DFT results

At the PBE0@PBE level, InAl₂N₃ (indium aluminum nitride) (space group No. 8) (-2.4% biaxial strain in the (010) plane) shows a calculated smallest direct gap of 3.771 eV. At the HSE06@PBE level, GeSi₂O₆ (space group No. 21) (-2.25% uniaxial strain along [001]) shows a calculated smallest direct gap of 6.662 eV. According to HSE06@PBE, AlBNP (space group No. 187) (-0.75% biaxial strain in the (0001) plane) has a calculated smallest direct gap of 1.479 eV. At the PBE0 level, AlSb (aluminum antimonide) (space group No. 216) shows a calculated smallest direct gap of 2.971 eV. Measurements on it find a smallest direct gap of 2.22 eV (single crystal, 300 K, p-type, electroreflectance). At the HSE06@PBE level, K4CdAs2 (space group R-3m) shows a calculated smallest direct gap of 1.344 eV. According to DFT-PBE, ordered Zn₀.₅Cd₀.₅Te (space group No. 160) has a calculated smallest direct gap of 0.659 eV. According to DFT-HSE06, a sheet of SnS2 has a calculated smallest direct gap of 2.759 eV. According to SCAN, Ba₂TiPbO₆ (barium titanium lead oxide) (space group No. 225) has a calculated smallest direct gap of 1.687 eV. According to mBJ, CaCrO₄ (calcium chromium oxide) (space group No. 141) (+1.5% biaxial strain in the (001) plane) has a calculated smallest direct gap of 2.976 eV. At the DFT-PBE level, KLaHf2O6 (space group Fm-3m) shows a calculated smallest direct gap of 2.651 eV. At the DFT-PBEsol level, Mg5Zn3Se6Te2 (space group P1) (P1 order with 58% unlike pairs) shows a calculated smallest direct gap of 1.646 eV. At the HSE06@PBE level, cubic BAs (space group F-43m) (+0.5% biaxial strain in the (001) plane) shows a calculated smallest direct gap of 3.973 eV. In experiments on unstrained BAs (F-43m), the smallest direct gap is 4.12 eV (298 K, ellipsometry).